B$_{14}$Se$_{5}$ [Cm], (010) surface plane | r2SCAN+rVV10 | surface energy 1.7 J/m²